Computed values

Crystal; Space group; Method; Electron band mass [m0]
GdTlSiSe4; P21; r²SCAN+rVV10; 4.00
BaO3; Aea2; r2SCAN; 1.40
NpNd3Tl3S8; R-3m; r²SCAN+rVV10; 4.10
LaInO3; P63/mmc; r2SCAN; 0.41
BeTlNaF4; P21/m; r²SCAN+rVV10; 1.10
AgK3Rb2P2; P63/mmc; r²SCAN+rVV10; 0.28
MnPtPaO6; C2/c; r2SCAN; 1.60
TaKCs2Po4; I-42m; r²SCAN+rVV10; 0.87